Calculated properties

| crystal | symmetry | theory | result | measured |
|---|---|---|---|---|
| monoclinic CuNiO2 | No. 12 | r²SCAN+U+rVV10 | density 6.76 g/cm³; energy above competing phases 13 meV/atom | - |
| thortveitite-type Cd2V2O7 | - | DFT (r2SCAN) | density 4.71 g/cm³; energy above competing phases -41 meV/atom; cohesive energy 5.02 eV/atom | - |
| triclinic Fe12(BO3)(CO3)11 | No. 1 | r²SCAN+U | density 3.94 g/cm³; energy above competing phases 6 meV/atom | - |
| rhombohedral (SF6)(F2) | No. 148 | r²SCAN+rVV10 | density 2.64 g/cm³; energy above competing phases 10 meV/atom; cohesive energy 2.67 eV/atom | - |
| tetragonal ScGa2Al | No. 123 | DFT (r2SCAN) | density 5.23 g/cm³; energy above competing phases 2 meV/atom; cohesive energy 3.83 eV/atom; states at Fermi level 0.37 per eV per atom | - |
| hexagonal Ta3Nb4N8 | No. 187 | DFT (r2SCAN) | density 10.61 g/cm³; energy above competing phases 153 meV/atom; cohesive energy 7.03 eV/atom; states at Fermi level 0.31 per eV per atom | - |
| CuNbS3 | Pnma | DFT (r2SCAN) | density 3.94 g/cm³; energy above competing phases 37 meV/atom; cohesive energy 4.70 eV/atom | - |
| trigonal Ca10(O2)(PO4)6 | No. 147 | DFT (r2SCAN) | density 3.22 g/cm³; energy above competing phases -17 meV/atom; cohesive energy 5.83 eV/atom | - |
| monoclinic La2SnO | No. 14 | DFT (r2SCAN) | density 5.95 g/cm³; energy above competing phases 67 meV/atom; cohesive energy 5.51 eV/atom; states at Fermi level 0.02 per eV per atom | - |
| tetragonal ScPt5Ga2 | No. 139 | DFT (r2SCAN) | density 15.81 g/cm³; energy above competing phases 29 meV/atom; cohesive energy 5.65 eV/atom; states at Fermi level 0.18 per eV per atom | - |
| monoclinic PtIn | No. 12 | DFT (r2SCAN) | density 13.65 g/cm³; energy above competing phases 54 meV/atom; cohesive energy 4.61 eV/atom; states at Fermi level 0.33 per eV per atom | - |
| cubic Ge6SiO8 | No. 216 | DFT (r2SCAN) | density 4.08 g/cm³; energy above competing phases 169 meV/atom; cohesive energy 4.90 eV/atom | - |
| monoclinic Sc5Ta3N10 | No. 12 | DFT (r2SCAN) | density 6.92 g/cm³; energy above competing phases 102 meV/atom; cohesive energy 6.78 eV/atom | - |
| tetragonal Pt2TiO6 | No. 136 | DFT (r2SCAN) | density 9.17 g/cm³; energy above competing phases 8 meV/atom; cohesive energy 5.19 eV/atom | - |
| tetragonal NaScTe | No. 139 | DFT (PBEsol) | density 4.12 g/cm³; energy above competing phases 123 meV/atom; states at Fermi level 0.43 per eV per atom | - |
| Li2Mg3Ni2AlO8 | P-1 | r²SCAN+U | density 4.24 g/cm³; energy above competing phases 15 meV/atom | - |
| rhombohedral SrScS2 | No. 166 | DFT (r2SCAN) | density 3.75 g/cm³; energy above competing phases 89 meV/atom; cohesive energy 5.14 eV/atom; states at Fermi level 0.45 per eV per atom | - |
| NdPtSn | P-62m | DFT (r2SCAN) | density 11.03 g/cm³; energy above competing phases -119 meV/atom; states at Fermi level 0.29 per eV per atom | - |
| triclinic Al3VO6 | No. 2 | r²SCAN+U | density 3.84 g/cm³; energy above competing phases 29 meV/atom | - |
| trigonal Ti2Ga3N | No. 164 | r²SCAN+rVV10 | density 6.27 g/cm³; energy above competing phases 96 meV/atom; cohesive energy 4.81 eV/atom; states at Fermi level 0.30 per eV per atom | - |
| Sc2TiWN4 | Pmmn | DFT (r2SCAN) | density 7.63 g/cm³; cohesive energy 6.71 eV/atom; states at Fermi level 0.002 per eV per atom | - |
| monoclinic K4Ba8SbAs3O4 | No. 6 | r²SCAN+rVV10 | density 4.80 g/cm³; energy above competing phases 26 meV/atom; cohesive energy 3.96 eV/atom | - |
| Ca2TiSiO6 | P21/c | DFT (r2SCAN) | density 4.13 g/cm³; energy above competing phases 69 meV/atom; cohesive energy 6.35 eV/atom | - |
| orthorhombic Te2SO7 | No. 31 | r²SCAN+rVV10 | density 4.66 g/cm³; energy above competing phases -46 meV/atom; cohesive energy 4.04 eV/atom | density 4.61 g/cm³ (calculated from X-ray cell) |
| triclinic RbCa2La2BiFe2TiO12 | No. 2 | DFT (r2SCAN) | density 5.66 g/cm³; energy above competing phases 27 meV/atom; cohesive energy 5.72 eV/atom | - |
| cubic Hf3Zr2Nb3N8 | No. 229 | DFT (r2SCAN) | density 10.09 g/cm³; energy above competing phases 105 meV/atom; cohesive energy 7.13 eV/atom; states at Fermi level 0.34 per eV per atom | - |
| triclinic LiMg14Ni4TcO20 | No. 2 | r²SCAN+U | density 4.49 g/cm³; energy above competing phases 31 meV/atom | - |
| monoclinic MgNiO2 | No. 6 | r²SCAN+U | density 4.05 g/cm³; energy above competing phases 263 meV/atom | - |
| hexagonal Ti6Sn3N4 | No. 187 | DFT (r2SCAN) | density 6.56 g/cm³; cohesive energy 5.64 eV/atom; states at Fermi level 0.626 per eV per atom | - |
| hexagonal RbSnP | No. 186 | DFT (r2SCAN) | density 4.13 g/cm³; energy above competing phases -13 meV/atom; cohesive energy 2.89 eV/atom | - |
| Sc7Hf12TiMo4N24 | P1 | DFT (r2SCAN) | density 10.00 g/cm³; energy above competing phases 17 meV/atom; cohesive energy 6.95 eV/atom; states at Fermi level 0.11 per eV per atom | - |
| cubic Ba2PdGeO6 | No. 225 | r²SCAN+rVV10 | density 7.30 g/cm³; energy above competing phases 137 meV/atom; cohesive energy 5.00 eV/atom; states at Fermi level 0.40 per eV per atom | - |